DFT results

1. orthorhombic CuH2AsO4 (No. 33), Vac_O[0] (site 1 of 4), 32-atom cell, from the pure elements: SevenNet-l3i5 (machine-learned potential) formation energy 1.25 eV